Simulation summary

Calculations on a surface Ir atom (bonded to 9 Ir, and to Cl of the adsorbate; 1.2 Å below the adsorbate-free surface's top heavy atom) beside adsorbed atomic Cl on (2×2)-O_fcc/Ir(111) at θ_O = 0.25 (adsorption density 0.98 nm⁻²) with PBEsol ΔSCF on r2SCAN+rVV10 geometries yield an Ir 4f7/2 core-level binding energy relative to EF (calibrated against one experimental peak) of 60.60 eV and an Ir 4f7/2 BE shift from the substrate signal of -0.21 eV.